formula, space group, functional, result
MgTi10WO24, No. 71, DFT-HSE06, formation energy -3.04 eV/atom
MgBe3Se4, No. 121, DFT-HSE06, computed band gap 3.53 eV
NaZn2InTe4, No. 121, DFT-HSE06, computed least direct gap 1.84 eV; density 4.86 g/cm³; energy above competing phases 42 meV/atom
MnIrSn, F-43m, "r2SCAN, with independent particles", film's extinction coefficient k at 193 nm 1.64; film's refractive index n at 193 nm 1.55; thickness for an optical density of 3 at 193 nm 66 nm